hybrid DFT (HSE06) predicts that KYTa₂O₇ (I4̄m2) has a magnetic moment of 0.00 μB per atom.
DFT (r2SCAN) gives PdIrF6 (R-3) a magnetic moment of 0.00 μB per atom.
r2SCAN+rVV10 gives Cs3SbS2F4 (P1) a volume of 26.5 Å³ per atom.
hybrid DFT (HSE06) gives Cs₃AuPbGe₃ (Pmn2₁) a computed least direct gap of 1.26 eV.
DD-r2SCANH with spin-orbit coupling gives NaLi2AsO4 (I-42m) a computed band gap of 8.55 eV.
DD-RSH-CAM with spin-orbit coupling predicts that PbMg(CO₃)₂ (R3̄) has a computed band gap of 6.99 eV.
r2SCAN+rVV10 gives Cd₈Mn₅I₂₆ (P1̄) (remark: the magnetic order is undecided) a largest atomic moment of 4.56 μB, a magnetisation of 0.04 T and a lead of parallel spins over the best other order of -2 meV per magnetic atom.
vdW-DF3-opt2 gives HoAu6 (R-3) a formation energy of -0.44 eV per atom.